Relaxed structures from a DFT study of interstitial H near the interface of amorphous Al2O3 on amorphous Si3N4

They can include metastable forms and reference structures, such as a clean host or a free molecule. Learned potentials proposed many of the starting structures, and made any amorphous part.

A periodic cell (Al52HN72O78Si54, net moment 1 μB), relaxed in HSE06:
257
Lattice="11 0 0 0 11 0 0 0 22.616" pbc="T T T"
O 3.912 7.553 0.005
Si 0.865 6.19 0.14
Si 5.82 1.131 0.214
N 6.571 2.681 0.183
O 0.102 4.733 0.224
N 10.728 1.927 0.395
N 0.116 10.234 0.44
N 4.495 4.836 0.456
O 0.011 7.521 0.489
Si 10.133 8.883 0.71
N 2.262 3.228 0.816
Si 6.008 4.17 0.797
Al 1.996 9.898 0.757
Al 8.813 2.372 0.953
O 8.602 0.57 1.094
Si 3.161 1.746 1.079
N 2.163 6.042 1.217
N 1.96 0.617 1.335
Si 3.068 4.612 1.4
N 6.885 9.13 1.366
Si 0.292 0.656 1.507
Si 3.248 7.335 1.497
N 8.756 6.043 1.673
N 6.071 0.585 1.799
Si 7.497 10.701 1.971
N 2.42 8.698 2.075
N 9.502 8.981 2.262
N 6.423 4.642 2.375
N 4.667 6.996 2.43
N 4.041 1.89 2.549
Si 5.833 8.357 2.525
Si 8.626 7.5 2.621
N 8.833 3.163 2.675
Si 8.146 4.742 2.675
Si 4.891 0.411 3.04
N 10.914 0.324 3.142
N 3.643 4.497 3.053
N 4.803 9.601 3.102
Si 5.092 5.452 3.203
N 7.064 7.492 3.342
Si 3.166 9.319 3.48
Si 9.693 10.128 3.583
N 8.085 10.777 3.622
Si 3.364 2.922 3.747
N 2.846 10.978 3.91
N 1.676 2.515 3.976
Si 1.321 0.848 4.057
N 0.353 4.945 4.131
N 9.418 7.206 4.068
Si 8.861 3.105 4.436
N 5.611 0.718 4.545
N 8.427 4.961 4.452
Si 10.134 5.828 4.698
Si 7.251 6.448 4.706
N 5.712 5.646 4.802
Si 7.218 0.439 4.965
Si 0.706 3.585 4.978
N 2.753 8.819 5.128
N 10.039 9.504 5.153
N 7.685 2.188 5.286
N 4.025 2.78 5.359
N 10.235 2.803 5.493
Si 9.316 7.989 5.613
Si 2.716 10.514 5.604
N 1.161 0.254 5.684
Si 4.899 1.385 5.903
N 7.622 7.477 6.006
N 10.255 6.697 6.21
N 7.211 10.31 6.332
Si 10.878 10.42 6.349
Si 5.207 5.531 6.423
N 1.499 3.734 6.511
Si 2.954 7.841 6.484
N 3.82 0.282 6.628
Si 3.169 3.442 6.698
N 4.629 7.242 6.717
Si 7.184 2.902 6.805
N 9.743 0.51 7.039
N 3.791 4.957 7.047
Si 7.176 8.675 7.085
N 6.056 1.637 7.181
Si 10.041 2.173 7.165
N 1.851 6.735 7.228
N 6.281 4.374 7.255
Si 8.37 10.696 7.532
Si 0.173 6.507 7.568
N 8.799 8.996 7.645
N 0.455 9.427 7.612
N 8.626 2.879 7.815
N 3.194 8.984 7.839
N 3.496 2.526 8.125
Si 0.879 3.927 8.134
Si 3.533 0.835 8.224
Si 2.939 5.838 8.238
Si 4.56 8.002 8.239
N 0.258 2.382 8.466
N 10.695 5.074 8.463
N 6.186 8.434 8.555
Si 10.17 8.86 8.608
Si 1.83 9.653 8.627
N 2.05 0.321 8.814
Si 6.269 1.111 8.82
N 7.617 0.039 9.037
Si 6.04 4.06 9.026
N 10.688 7.369 8.964
N 2.151 4.6 9.068
N 4.776 0.482 9.374
N 3.826 6.882 9.382
Si 8.294 3.247 9.472
N 6.707 2.549 9.567
Si 3.263 3.43 9.591
N 7.508 4.812 9.564
Si 1.188 1.536 9.673
Si 10.586 6.035 9.945
N 4.67 4.309 9.993
N 9.918 9.79 9.961
Si 6.196 8.44 10.29
N 1.609 9.147 10.256
Si 8.388 10.327 10.425
N 2.337 2.45 10.624
Al 3.071 8.122 10.69
N 9.353 3.071 10.809
O 6.305 6.75 10.827
N 4.704 9.102 10.834
Si 7.672 5.742 10.882
O 9.214 6.2 10.903
Si 0.304 10.047 10.943
Si 4.588 10.846 10.942
N 0.275 0.832 10.961
Al 4.569 5.812 11.023
O 0.716 5.916 11.061
N 7.48 9.05 11.192
Si 9.845 1.598 11.553
N 8.657 0.431 11.659
O 3.26 0.108 11.913
O 3.433 6.905 11.932
N 5.685 0.423 12.121
Al 2.664 1.758 12.302
Al 9.236 3.996 12.414
O 7.671 4.965 12.404
O 10.995 9.585 12.414
O 4.966 5.183 12.777
Al 0.949 5.795 12.758
Al 7.364 0.301 12.883
Al 7.313 8.46 12.967
O 4.005 2.766 13.061
O 9.825 2.316 13.166
O 10.578 4.697 13.245
O 2.002 4.439 13.331
Al 5.357 1.752 13.426
Al 4.764 10.231 13.397
Al 4.311 7.245 13.458
O 6.173 7.238 13.46
O 1.442 1.698 13.698
O 1.134 7.184 13.707
Al 9.943 9.72 13.704
Al 6.508 5.485 13.776
O 8.89 8.266 13.785
O 7.092 1.766 13.916
Al 0.648 3.359 13.902
Al 3.696 4.402 13.92
O 3.947 8.853 13.905
O 6.629 9.843 13.888
O 8.752 10.902 14.244
O 4.481 0.586 14.473
Al 8.819 1.695 14.83
O 3.814 6.162 14.759
O 0.281 9.857 14.877
Al 1.011 0.527 15.04
O 7.911 5.938 14.991
Al 0.877 8.192 15.013
O 5.977 4.255 15.082
Al 8.828 7.398 15.371
O 8.781 3.401 15.466
O 3.41 3.672 15.629
Al 7.481 10.257 15.552
O 10.516 1.245 15.704
O 0.581 3.555 15.673
O 10.529 7.382 15.95
O 2.345 0.118 16.103
Al 7.494 4.546 16.116
Al 4.268 0.265 16.195
Al 3.091 6.762 16.217
O 2.187 8.281 16.186
O 8.115 8.75 16.309
O 8.182 0.857 16.429
O 6.042 10.71 16.418
Al 4.989 3.462 16.467
Al 10.095 3.555 16.633
O 1.758 5.675 16.594
Al 2.005 3.925 16.674
O 4.883 1.766 16.885
Al 0.171 6.277 17.177
Al 9.919 0.792 17.35
Al 6.626 1.323 17.282
O 6.815 3.215 17.323
O 9.806 5.163 17.323
Al 2.346 9.709 17.261
O 6.854 5.694 17.381
O 4.156 6.874 17.59
O 3.995 10.119 17.587
O 9.606 2.474 17.951
O 4.541 4.174 18.02
Al 5.893 7.004 18.005
O 9.564 10.171 18.059
O 6.381 8.639 18.244
Al 8.211 8.945 18.209
O 1.498 3.388 18.281
O 0.485 0.777 18.356
O 1.377 9.255 18.619
Al 5.422 10.104 18.636
Al 6.286 4.483 18.724
O 6.708 0.392 18.834
O 0.768 6.435 18.811
O 8.968 7.44 18.825
Al 3.825 6.205 19.295
Al 10.985 10.261 19.277
Al 1.476 1.903 19.399
Al 9.2 5.769 19.383
Al 9.188 3.164 19.484
Al 4.022 3.351 19.548
O 5.585 6.108 19.519
O 7.915 4.482 19.571
O 3.266 1.776 19.669
O 10.347 4.454 19.77
Al 1.114 4.811 19.892
O 2.955 4.789 19.863
Al 1.306 7.794 19.852
O 3.142 7.668 20.01
O 5.687 3.449 20.139
O 7.976 9.434 20.1
O 4.52 10.156 20.17
Al 7.898 0.287 20.287
O 9.784 0.234 20.448
O 8.122 2.086 20.353
O 10.875 8.758 20.395
Al 9.214 8.175 20.597
O 1.398 0.539 20.7
O 1.077 3.156 20.916
Al 3.314 0.346 20.953
O 9.078 6.445 21.093
Al 7.185 3.392 21.176
O 1.172 6.297 21.159
Al 4.085 8.7 21.184
H 4.239 5.276 21.497
O 5.886 8.071 21.478
Al 10.928 0.509 21.691
O 6.739 0.067 21.784
O 2.842 9.764 21.874
Al 5.31 6.443 22.116
Al 7.059 9.242 22.148
O 8.736 3.752 22.285
O 6.779 5.311 22.295
O 8.868 8.773 22.279
N 4.169 1.199 22.406
Al 8.672 5.501 22.532
Si 0.789 3.256 22.559

A periodic cell (Al52HN72O78Si54, net moment 1 μB), relaxed in HSE06:
257
Lattice="11 0 0 0 11 0 0 0 22.616" pbc="T T T"
O 3.917 7.589 0.03
Si 0.861 6.193 0.125
Si 5.816 1.149 0.213
N 6.582 2.694 0.175
O 0.092 4.743 0.229
N 10.711 1.933 0.389
N 4.429 4.701 0.39
N 0.112 10.241 0.445
O 0.01 7.524 0.478
Si 10.134 8.883 0.712
N 2.228 3.236 0.847
Si 6.023 4.18 0.793
Al 1.99 9.912 0.775
Al 8.795 2.381 0.941
O 8.593 0.576 1.097
Si 3.147 1.759 1.095
N 2.158 6.048 1.216
N 1.946 0.631 1.354
N 6.892 9.14 1.367
Si 0.275 0.666 1.509
Si 3.011 4.61 1.468
Si 3.235 7.351 1.499
N 8.734 6.054 1.679
N 6.058 0.596 1.796
Si 7.485 10.713 1.973
N 2.389 8.699 2.09
N 9.519 8.964 2.274
N 6.391 4.658 2.367
N 4.648 6.981 2.421
Si 5.812 8.361 2.5
N 4.036 1.904 2.557
Si 8.592 7.517 2.62
N 8.81 3.166 2.664
Si 8.129 4.746 2.675
Si 4.876 0.414 3.039
N 10.904 0.331 3.145
N 3.637 4.511 3.08
N 4.781 9.603 3.077
Si 5.085 5.472 3.233
N 7.028 7.511 3.335
Si 3.15 9.325 3.482
Si 9.69 10.126 3.585
N 8.08 10.775 3.621
Si 3.361 2.924 3.762
N 2.845 10.988 3.911
N 1.671 2.528 3.977
Si 1.315 0.858 4.053
N 0.338 4.966 4.133
N 9.311 7.192 4.107
Si 8.852 3.103 4.429
N 5.602 0.71 4.543
N 8.417 4.941 4.453
Si 10.107 5.833 4.706
Si 7.278 6.477 4.698
N 5.729 5.661 4.81
Si 7.212 0.437 4.962
Si 0.698 3.602 4.975
N 2.752 8.829 5.131
N 10.04 9.498 5.15
N 7.68 2.183 5.282
N 4.027 2.783 5.364
N 10.231 2.81 5.485
Si 2.714 10.524 5.605
N 1.158 0.262 5.679
Si 9.286 8.007 5.657
Si 4.899 1.385 5.905
N 7.596 7.479 6.029
N 10.249 6.708 6.21
N 7.206 10.311 6.329
Si 10.879 10.421 6.342
Si 5.218 5.542 6.428
N 1.5 3.745 6.505
Si 2.957 7.85 6.486
N 3.817 0.287 6.63
Si 3.17 3.451 6.7
N 4.63 7.252 6.724
Si 7.183 2.903 6.803
N 9.743 0.513 7.027
N 3.795 4.966 7.043
Si 7.155 8.683 7.096
N 6.056 1.636 7.179
Si 10.041 2.176 7.157
N 1.852 6.74 7.221
N 6.28 4.372 7.256
Si 8.372 10.697 7.52
Si 0.175 6.512 7.563
N 8.806 8.991 7.62
N 0.456 9.433 7.608
N 8.626 2.879 7.811
N 3.193 8.991 7.841
N 3.496 2.533 8.126
Si 0.878 3.933 8.128
Si 3.533 0.841 8.227
Si 2.94 5.845 8.233
Si 4.555 8.008 8.249
N 0.259 2.386 8.456
N 10.693 5.079 8.455
N 6.18 8.443 8.566
Si 10.172 8.862 8.602
Si 1.83 9.659 8.627
N 2.049 0.327 8.813
Si 6.27 1.109 8.818
N 7.615 0.03 9.023
Si 6.039 4.058 9.027
N 10.694 7.372 8.96
N 2.15 4.606 9.06
N 4.777 0.483 9.373
N 3.82 6.886 9.386
Si 8.296 3.249 9.469
N 6.71 2.547 9.565
Si 3.26 3.437 9.591
N 7.507 4.813 9.558
Si 1.185 1.543 9.669
Si 10.584 6.037 9.94
N 4.669 4.312 9.995
N 9.913 9.789 9.953
Si 6.191 8.442 10.299
N 1.604 9.152 10.254
Si 8.384 10.327 10.418
N 2.33 2.461 10.622
Al 3.065 8.125 10.7
N 9.359 3.08 10.803
O 6.303 6.75 10.825
N 4.698 9.103 10.835
N 0.268 0.836 10.949
Si 7.673 5.743 10.875
O 9.21 6.216 10.89
Si 0.299 10.053 10.936
Si 4.583 10.847 10.942
Al 4.564 5.818 11.025
O 0.711 5.907 11.056
N 7.48 9.052 11.192
Si 9.84 1.601 11.543
N 8.644 0.445 11.636
O 3.25 0.119 11.894
O 3.43 6.907 11.94
N 5.684 0.415 12.119
Al 2.671 1.766 12.296
Al 9.241 3.989 12.419
O 7.675 4.96 12.392
O 10.989 9.598 12.406
O 4.96 5.195 12.78
Al 0.957 5.793 12.751
Al 7.368 0.293 12.872
Al 7.326 8.452 12.966
O 4.016 2.768 13.056
O 9.816 2.307 13.155
O 10.592 4.685 13.245
O 2.017 4.449 13.337
Al 5.362 1.746 13.424
Al 4.787 10.22 13.403
Al 4.31 7.237 13.474
O 6.178 7.238 13.458
O 1.451 1.702 13.693
O 1.134 7.192 13.684
Al 9.962 9.7 13.716
Al 6.514 5.484 13.762
O 8.902 8.253 13.779
O 7.098 1.753 13.91
Al 0.674 3.363 13.912
Al 3.711 4.403 13.931
O 3.95 8.851 13.901
O 6.64 9.835 13.882
O 8.765 10.888 14.227
O 4.484 0.579 14.466
Al 8.833 1.684 14.81
O 3.837 6.165 14.799
O 0.308 9.842 14.875
Al 1.027 0.518 15.03
O 5.984 4.233 15.049
O 7.93 5.922 14.958
Al 0.91 8.176 15.014
O 8.796 3.395 15.439
Al 8.842 7.381 15.363
Al 7.498 10.248 15.542
O 3.417 3.659 15.623
O 10.529 1.233 15.687
O 0.6 3.545 15.685
O 10.546 7.375 15.938
O 2.357 0.112 16.099
Al 7.502 4.531 16.081
Al 4.28 0.253 16.188
O 2.215 8.265 16.19
Al 3.127 6.748 16.285
O 8.13 8.738 16.298
O 8.195 0.851 16.412
Al 5.005 3.445 16.445
O 6.056 10.703 16.398
Al 10.098 3.563 16.616
O 1.766 5.672 16.594
Al 2.026 3.929 16.684
O 4.896 1.753 16.872
Al 0.182 6.274 17.17
Al 9.926 0.798 17.334
Al 6.637 1.31 17.264
O 6.835 3.202 17.297
O 9.814 5.165 17.31
O 6.861 5.687 17.317
Al 2.359 9.7 17.254
O 4.007 10.113 17.584
O 4.157 6.873 17.679
O 9.614 2.482 17.93
O 4.567 4.153 17.989
Al 5.905 6.994 17.97
O 9.558 10.184 18.05
O 6.387 8.638 18.231
Al 8.213 8.944 18.2
O 1.538 3.417 18.311
O 0.481 0.801 18.363
O 1.342 9.268 18.581
Al 5.424 10.098 18.646
Al 6.309 4.48 18.687
O 6.714 0.392 18.823
O 0.756 6.439 18.808
O 8.975 7.444 18.823
Al 10.972 10.271 19.263
Al 1.484 1.912 19.408
Al 9.219 5.772 19.381
Al 9.209 3.168 19.467
Al 4.03 3.361 19.496
O 7.936 4.475 19.549
O 5.714 6.087 19.478
Al 3.925 6.27 19.527
O 3.274 1.788 19.665
O 10.37 4.454 19.766
Al 1.293 7.814 19.821
Al 1.152 4.816 19.878
O 3.015 4.8 19.921
O 3.099 7.769 20.009
O 5.688 3.461 20.136
O 7.982 9.445 20.095
O 4.514 10.196 20.172
Al 7.903 0.294 20.273
O 8.14 2.091 20.342
O 9.788 0.239 20.445
O 10.873 8.771 20.391
Al 9.211 8.184 20.592
O 1.407 0.555 20.709
O 1.092 3.165 20.928
Al 3.32 0.379 20.957
O 9.069 6.453 21.091
Al 7.196 3.391 21.15
O 1.183 6.294 21.151
Al 4.077 8.743 21.201
O 5.878 8.148 21.46
Al 10.932 0.509 21.687
O 6.737 0.093 21.781
Al 5.26 6.47 21.932
O 2.868 9.82 21.915
H 4.124 4.258 22.143
Al 7.063 9.271 22.147
O 8.719 3.782 22.279
O 6.732 5.343 22.308
O 8.868 8.782 22.281
N 4.162 1.255 22.41
Al 8.642 5.528 22.531
Si 0.769 3.265 22.56
